[TASK] an O vacancy near the interface of Si2N2O on Si(001), 2.8 Å into the amorphous Si2N2O from interface 2, at a site bonded to 2 Si (remark: one site in one model; the same calculation in HSE06 missed its lab check): effective correlation energy U_eff at charge state +1 = -1.12 eV